PBEsol ΔSCF on r²SCAN+rVV10 geometries gives a surface Ru atom (bonded to 9 Ru, and to F of the adsorbate; 1.2 Å below the adsorbate-free surface's top heavy atom; one of 2 alike) beside intact adsorbed SF4 on O-precovered Ru(0001) (0.25 ML, hcp sites, 2×2) (adsorption density 0.99 nm⁻²) (remark: its lab check passed, but had no case like this; at best metastable, as a reacted form is lower; a bond of the surface opens) an EB(Ru 3d5/2) (EF = 0, calibrated to one experimental line) of 279.63 eV and a Ru 3d5/2 BE shift from the substrate signal of -0.37 eV. r²SCAN ΔSCF on r²SCAN+rVV10 geometries gives a Ru atom (in a molecule with no bond to the surface; bonded to 10 C) of intact adsorbed Ru(EtCp)2 on (1̄11)-oriented monoclinic HfO₂ after surface hydroxylation (2.3 × 10¹⁴ terminal and 2.3 × 10¹⁴ bridging OH groups/cm²) (adsorption density 0.76 nm⁻²) (remark: its lab check passed, but had no case like this; its calibration, in a metal, may not carry over; less sure for a transition metal in a compound) a Ru 3d5/2 BE (vs. E_vac of the adsorbate-free surface, one-point calibration to experiment) of 285.20 eV. r²SCAN ΔSCF on r²SCAN+rVV10 geometries predicts that a Ru atom (bonded to 4 O, and to As of the surface) of intact adsorbed RuO4 on bare GaAs(110) (coverage 0.74 per nm²) (remark: its lab check passed, but had no case like this; partly dissociated, with a bond stretched by over 18%; its calibration, in a metal, may not carry over; a bond of the surface opens; less sure, as electrons probably drifted into a level that the hole pulls down; functionals disagree widely; less sure for a transition metal in a compound) has a Ru 3d5/2 BE (vs. E_vac of the adsorbate-free surface, one-point calibration to experiment) of 288.38 eV.